Simulation summary

## HfZrO4 (space group Pc), Ga on Hf's site next to W on Hf's site, polar orthorhombic phase, Hf and Zr in alternate (001) planes, charge +1, atom: W with 7 O at 1.84 to 2.23 Å, part of the defect
HSE06 ΔSCF on r2SCAN geometries results
remark: such values missed their lab check, which had only other elements
W 4f XPS chemical shift vs. W on the Hf site (q = +2): -0.31 eV